Computed values

## intermediate of the gas-phase ligand exchange NbH3Cp2 + Al(CH3)3 → NbH3(CH3)Cp + Al(CH3)2Cp, total spin 0, having both the existing and the new bonds
ωB97X-D3(BJ) results
entropy change from the isolated reactants at 298 K and 1 bar: -186.2 J/(mol K)
Nb–Al bond length (additional bond between the reactants): 2.86 Å
Mayer bond order (MBO) of the additional Nb–Al bond linking the reactants: 0.19
Nb–C bond length (additional bond between the reactants): 2.65 Å
Mayer bond order (MBO) of the additional Nb–C bond linking the reactants: 0.34
Nb–H bond length (additional bond between the reactants): 2.25 Å

## bare GaAs(110) surface, O atom (bonded to C, and to Ga of the surface) of intact adsorbed HCOOH, surface coverage 0.74 nm⁻²
PBEsol ΔSCF on r²SCAN+rVV10 geometries results
remark: its lab check passed, but had no case like this; less sure, as electrons probably drifted into a level that the hole pulls down
O 1s core ionization energy (relative to the vacuum level of the surface with no adsorbate, calibrated using one experimental peak): 537.86 eV

## Ru(0001)-(2×2) with 0.25 ML of O in hcp sites, surface Ru atom (bonded to 9 Ru, and to O and C of the adsorbate; 1.2 Å below the adsorbate-free surface's top heavy atom; one of 3 alike) beside intact adsorbed Cr(CO)6, surface coverage 0.99 nm⁻²
r²SCAN+rVV10 results
remark: at best metastable, as a reacted form is lower
smallest bond length d(Ru–Ru): 2.55 Å
maximum Ru–Ru bond length: 2.75 Å
Ru–O(ads) bond length: 2.12 Å
Ru–C(ads) bond length: 2.19 Å

## gaseous MoMe2, name: dimethylmolybdenum
binary-encounter-Bethe (BEB) theory on G0W0 levels//ωB97X-D3(BJ) results
remark: not checked against measurements
k_ion (Maxwellian electrons, kBT = 2 eV): 1e-15 m³/s
k_ion (Maxwellian electrons, kBT = 3 eV): 6e-15 m³/s
k_ion (Maxwellian electrons, kBT = 5 eV): 3e-14 m³/s
k_ion (Maxwellian electrons, kBT = 10 eV): 1.2e-13 m³/s

## Ta2C in P-3m1, F trapped at a vacancy of Ta, F next to 3 Ta
r2SCAN results
closest F-Ta contact: 2.18 Å
distance from F to the nearest ideal Ta lattice site (vacant): 1.30 Å

## α-Al₂O₃, Cu–N complex (Cuᵢ–N_{O}), charge +3, spin 3/2, about C1 symmetry, nucleus: O with 4 Al at 1.90 to 2.12 Å and 1 Cu at 1.91 Å, 2.73 Å from the atom with the most spin
HSE06 results
principal component of A(¹⁷O) with the smallest absolute value: -3.31 MHz
oxygen-17 hyperfine interaction tensor eigenvalue with the middle absolute value: -3.69 MHz
largest-magnitude principal value of the ¹⁷O hyperfine tensor: -35.5 MHz
core-polarisation term of the isotropic ¹⁷O HFCC: 8.51 MHz

## isolated Sb adatom at the A-type step (square microfacet) of Ag(111)
r²SCAN+rVV10 results
distance to the nearest Ag atom at the step's foot: 2.80 Å
Bader atomic charge at the step foot: -0.02 e
size of the Hirshfeld local spin moment at the step foot: 0.00 μB

## alpha-AlF₃ (01-12), 5-fold coordinated site, ligand transfer F* + SiBr4 → Br* + SiFBr3, which hands Br to a top Al atom (originally bonded to 5 F), surface unit cell of 1.92 nm²
rev-vdW-DF2//r²SCAN+rVV10 results
remark: not checked against measurements; the ligand ends on another atom
energy of the separated products relative to the most strongly bound state found: 0.85 eV

## low-density amorphous InGaZnO₄ (4.75 g/cm³), In atom (with a share of the trapped electrons; neighbours O at 2.14, 2.16 and 2.18 Å; nearest metal In at 2.96 Å; 3.56 Å from the defect) at interstitial H (charge -1; as a hydroxyl; nearest metals In at 2.5 Å, Zn at 2.7 Å, Zn at 2.7 Å, In at 3.6 Å and Ga at 3.6 Å)
HSE06 on r²SCAN geometries results
remark: such values missed their lab check, which had only other elements; a learned potential made the glass; metals trap two of the electrons, and in HSE06 such forms are almost never as stable as charge +1
indium-115 quadrupolar coupling C_Q: -216 MHz
electric-field-gradient (EFG) asymmetry η: 0.70

## β-Si3N4(0001) with 6.0 NH2 and 6.0 NH per nm², band of the scissor of NH2 bonded to Hf and Si (one mode per cell) at the reacting site before the step N-Hf(NH2)(NEtMe)2* + NH3 → N-Hf(NH2)2(NEtMe)* + HNEtMe (earlier: Hf(NEtMe)4 binds at N-H and loses NEtMe as HNEtMe, then NH3 replaces the grafted group's NEtMe with NH2, releasing HNEtMe), 1.5 nm² cell
PBEsol results
remark: not checked against measurements
per-cell infrared absorption intensity for light polarized normal to the surface: 3.6 km/mol

## B-Nb₂O₅ in C2/c, vanadium at the Nb position
r²SCAN with HSE06 band edges results
remark: such peaks were too low in GaN; this method missed its lab check on levels
vertical emission energy for radiative hole capture by the -1 state: 2.12 eV

## alpha-quartz GeO₂, P–Hf complex (P_{Ge}–Hf_{Ge}), charge +1, C1 symmetry, local vibrational mode: the 4th highest of 9, mostly of atoms other than the defect's P
r2SCAN results
remark: its lab check passed, but had no case like this; may lie within the host's longitudinal optical band
Δω_harm (¹⁶O → ¹⁸O at an O site 1.55 Å from the defect P): -35.0 1/cm

## a-InGaZnO (In:Ga:Zn = 2:3:1), In atom (neighbours O at 2.13, 2.14, 2.16, 2.19, 2.19 and 2.62 Å; nearest metal Ga at 3.04 Å; 1.94 Å from the defect) at an O vacancy (charge +2; the missing O was bonded to 1 In and 2 Ga; nearest metals In at 1.9 Å, Ga at 2.5 Å, Ga at 2.6 Å, Ga at 3.0 Å and Ga at 3.3 Å)
r2SCAN results
remark: such values missed their lab check, which had only other elements; a learned potential made the glass
indium-115 quadrupolar coupling C_Q: 312 MHz
electric-field-gradient (EFG) asymmetry η: 0.25

## Al in Fm-3m, S replacing Al at the coherent twin interface with (111) twin plane
r²SCAN (VASP) results
remark: this method missed its lab check; a lower structure may be missing
change in fault energy per 1% of sites, estimated for a dilute random solid solution: -10.3 mJ/m²

## gaseous CrH2, name: chromium dihydride
binary-encounter-Bethe (BEB) theory on Hartree-Fock orbitals with an ωB97M-V threshold results
remark: not checked against measurements; its ionization threshold is unsure
k_ion (Maxwellian electrons, kBT = 2 eV): 3.1e-16 m³/s
k_ion (Maxwellian electrons, kBT = 3 eV): 2.1e-15 m³/s

## aqueous [Rh(NH2OH)(H2O)5]³⁺, octahedral, singlet, ligand bound by 1 amine N, protonated at O on N; ligand, in any protonation state: hydroxylamine
B3LYP-D4/C-PCM with 12 explicit outer waters results
average Rh–N(amine) bond length: 2.044 Å
mean bond length ⟨Rh–Ow⟩: 2.061 Å
count of donated hydrogen bonds to outer-sphere water: 11
total number of HBs accepted from the outer solvating waters: 4

## 4H-SiC in P6₃mc, Mg–B complex (Mg_{Si}–B_{Si}), 4H polytype, charge -2, C1 symmetry, local vibrational mode: the 3rd highest of 3, mostly of atoms other than the defect's B, in a phonon gap
r2SCAN results
fractional contribution to the mode kinetic energy from a C neighbour 1.66 Å away from the B of the defect: 0.28
fractional contribution to the mode kinetic energy from a C neighbour 1.80 Å away from the B of the defect: 0.18
KE(defect B)/KE(mode): 0.05
fractional contribution to the mode kinetic energy from a C neighbour 1.77 Å away from the B of the defect: 0.03
fractional contribution to the mode kinetic energy from a C neighbour 1.76 Å away from the B of the defect: 0.02

## Rh atom dissolved interstitially in amorphous Zn₂SiO₄, mean over the most stable site of each cell
DD-PBE0 on r²SCAN geometries results
remark: not checked against measurements; a learned potential made the glass
(+/3+) defect level above the top of the valence band: 2.82 eV
(0/+) defect level above the top of the valence band: 4.27 eV
(-/0) defect level above the top of the valence band: 4.51 eV

## Pt atom dissolved interstitially in amorphous Ta₅₀N₃₂O₁₈, starting positions at the largest voids, after relaxation, mean over sites
RPBE on r²SCAN geometries results
remark: not checked against measurements; a learned potential made the glass; the glass settled further at some sites
solution energy with respect to elemental bulk Pt: 0.56 eV

## β-Ga₂O₃ (010) surface without adsorbates, surface Ga atom (bonded to 3 O, and to N of the adsorbate; level with the adsorbate-free surface's top heavy atom; Ga-O 1.82 to 1.95 Å, Ga-adsorbate N 2.01 Å) beside reacted SiMe2(NMe2)2 (split into C4H12NSi (on Ga and O) and C2H6N (on Ga)), surface coverage 0.73 nm⁻²
HSE06 ΔSCF on r²SCAN+rVV10 geometries results
remark: its lab check passed, but had no case like this; the surface is metastable, as it has a lower form; its calibration, in a metal, may not carry over; other products may be lower
Ga 2p3/2 core ionization energy (relative to the vacuum level of the surface with no adsorbate, calibrated using one experimental peak): 1123.89 eV

## α-cristobalite SiO2(101) with 4.9 single silanols per nm², reaction O-InEt2* + NH3 → O-InEt(NH2)* + C2H6 (co-reactant's ligand exchange; following O-H* + InEt3 → O-InEt2* + C2H6; the grafted In is bonded to one O and one OH of the surface), 1.63 nm² cell
r²SCAN+rVV10 results
remark: not checked against measurements; includes a rearrangement of the surface
reactant Ead (negative for exothermic adsorption): -0.80 eV

## a-InGaZnO (In:Ga:Zn = 1:4:1), O atom (bonded to 2 Ga and 1 Zn; 3.10 Å from the defect) at an O vacancy (charge 0; the missing O was bonded to 2 Ga and 1 Zn; nearest metals Ga at 1.6 Å, Zn at 1.7 Å, Ga at 2.2 Å, Ga at 2.6 Å and In at 3.3 Å)
LAK on r²SCAN geometries results
remark: such values missed their lab check; a learned potential made the glass
C_Q(¹⁷O): 5.55 MHz

## N vacancy plus H close to the interface between SiO₂ and a polar face of GaN, 5.9 Å deep in GaN, interface 2, N-face (000-1) GaN/SiO₂
HISS results
remark: one site in one model; a metastable level in HSE06; the passivant doesn't stay bonded at the defect; an unsure charge correction; its depth differs with its charge; the same calculation in HSE06 missed its lab check
+4/+3 CTL relative to the GaN VBM: 1.12 eV
+3/+2 CTL relative to the GaN VBM: 0.22 eV

## interstitial B hopping along the (101) twin boundary in MnP-type NiSi
r2SCAN results
remark: not checked against measurements; a path might leave an antisite behind
migration energy along [010]: 1.51 eV
migration energy along [-101]: 1.41 eV
migration barrier along the easiest direction, referenced to bulk: 0.46 eV
migration barrier in the easiest direction minus the bulk's, plus the segregation energy: -1.68 eV

## MoS₂, primary knock-on sulfur atom, 2H, bonded to 3 Mo, 150-atom periodic cell, 0 K, lattice optimised with r2SCAN+rVV10, four-index PKA direction [-0.18 -0.82 1 0.12], 50° from the closest bond, path 0.8 Å from the Mo atom lying 3.9 Å ahead, ER = 24.8 eV (single run)
r2SCAN results
remark: not checked against measurements
stored energy of the relaxed damage: 6.01 eV

## ZnO (P63mc) with As on 6.25% of the Zn sites (2.6×10²¹ cm⁻³), periodic array of neutral dopants, at the undoped r2SCAN lattice, site symmetry m, no spin-orbit coupling
TASK on r²SCAN geometries results
remark: not checked against measurements
fraction of spectral weight remaining in the unfolded band at the Fermi surface (FS): 55 %
contribution of arsenic orbitals to the band on the Fermi surface (FS): 10 %
contribution of the replaced host atom to the band at the Fermi surface before doping: 2.7 %

## gaseous SnFI2, name: fluorodiiodotin
G0W0@ωB97X-D3(BJ)//ωB97X-D3(BJ) results
remark: not checked against measurements
binding energy of occupied level 13 counted down from the HOMO, degenerate levels counted once: 21.5 eV
binding energy of occupied level 14 counted down from the HOMO, degenerate levels counted once: 21.9 eV
binding energy of occupied level 15 counted down from the HOMO, degenerate levels counted once: 35.0 eV

## OH-terminated amorphous Ta₂O₅ (4.7 OH nm⁻²), Br atom (bonded to Ta of the surface; accepting an H bond from O) of reacted HBr (split into Br (on Ta) and H (on O)), surface coverage 0.79 nm⁻²
HSE06 ΔSCF on r²SCAN+rVV10 geometries results
remark: its lab check passed, but had no case like this; one small patch, and a learned potential made the glass; the surface is metastable, as it has a lower form; other products may be lower
Br 3d5/2 core ionization energy (relative to the vacuum level of the surface with no adsorbate, calibrated using one experimental peak): 73.18 eV

## hydroxylated, reconstructed tetragonal SrTiO₃(001) with a SrO termination, twofold Sr-bridging OH and lattice OH, after adsorbing 3.3 HF per nm², reaction HF(g) → HF(surface, split or whole), surface unit cell of 1.21 nm²
rev-vdW-DF2//r²SCAN+rVV10 results
remark: not checked against measurements
mean ΔE_rxn from zero up to this coverage: -1.59 eV
average ΔE of reaction over the coverage range from 1.7 per nm² to the present coverage: -1.53 eV

## RuSi in Pm-3m, Mo diffusing by the vacancy mechanism, at a Si lattice site with a paired Si vacancy, rich limits bounded by the pure elements or by spontaneously forming vacancies, no competing compounds included
PBEsol on r²SCAN geometries results
remark: the same calculation in r2SCAN missed its lab check; an upper bound; diffusion in real samples may be far faster
Ea for diffusion, equilibrium cv, Ru-rich: 3.03 eV
Ea for diffusion, equilibrium cv, Si-rich: 3.95 eV

## BP (F-43m) with S replacing 1.56% of the P atoms (6.7×10²⁰ cm⁻³), periodically repeated neutral dopants, lattice constants fixed at the undoped r2SCAN values
r2SCAN results
remark: not checked against measurements
average relative change in lattice parameter for an unconstrained cell: -0.015 %
linear lattice dilation per unit dopant density: -0.22 Å3
calculated lattice-strain contribution to the doping-induced band gap change: -0.001 eV

## diamond-cubic Ge in Fd-3m, C on Ge's site next to a vacancy of Ge, at the measured lattice, charge -1, spin 1/2, about Cs symmetry, nucleus: Ge with 4 Ge at 2.44 to 2.46 Å, 5.8 Å from the atom with the most spin, mean of 2 alike
PBEsol on HSE06 geometries results
remark: sensitive to the k-mesh; the isotropic part lacks core polarization
⁷³Ge isotropic HF parameter a: -3.07 MHz
b(⁷³Ge) (hyperfine tensor with A∥ = a + 2b): -0.92 MHz